| crystal | symmetry | case | functional | remark | result |
|---|---|---|---|---|---|
| beta-gallium oxide | C2/m, monoclinic | Fe_Ga-Zn_Ga associate, q = +1, S = 3/2, 4-fold and 6-fold coordinated Ga sites with mean O–Ga distances of 1.84 and 2.00 Å, approximate C1 symmetry | r2SCAN on HSE06 geometries | the ground state is unsure | net spin on all the Fe atoms 2.40 electrons; net spin on all the Ga atoms 0.03 electrons; net spin on all the O atoms 0.56 electrons; net spin on all the Zn atoms 0.02 electrons |
| rock salt magnesium oxide | - | Fe_Mg, charge 0, S = 2, approximately C2h symmetry | DD-PBE0 on HSE06 geometries | - | net spin on all the Fe atoms 3.71 electrons; net spin on all the Mg atoms 0.01 electrons; net spin on all the O atoms 0.29 electrons |